Task: estimate the HSE06 ΔSCF on r2SCAN+rVV10 geometries result for a C atom (in C5H7O2; bonded to H and 2 C) of reacted acetylacetone (enol) (split into C5H7O2 (on Zn) and H (on O)) on hydroxylated wz-ZnO(0001) (5.6 μ-OH nm⁻²) (adsorbed at an areal density of 0.92/nm²) (remark: the slab has an unscreened polarization field; the slab's own field lowers the top's lines by roughly 0.2 eV against the substrate's; other products may be lower).
Answer: core-level C 1s binding energy (from the vacuum level of the adsorbate-free surface, calibrated to one measured line) 287.91 eV

Q: What does transition-state theory on optB88-vdW//r2SCAN+rVV10 give for the reaction Mo(MeCp)(CO)2(NO) → O* + C8H7MoNO2* (Mo(MeCp)(CO)2(NO) = dicarbonyl(methylcyclopentadienyl)(nitrosyl)molybdenum) at a full inhibitor layer of butanethiol (bound by BuSH → C4H9S* + ½ H2; 5.9 per nm²) on bare Mo(110) (1.54 nm² cell, gas at 10 Pa) (remark: not checked against measurements; from a constrained structure, not a true saddle; the final products' energy is unknown; the top may be a constrained point on the way into the layer; with estimated vibrations)?
A: The log10 of the net rate per site in s⁻¹, ignoring competing reactions (150 °C) is -45.2, the log10 of the net rate per site in s⁻¹, ignoring competing reactions (250 °C) is -37.4 and the log10 of the net rate per site in s⁻¹, ignoring competing reactions (350 °C) is -32.0.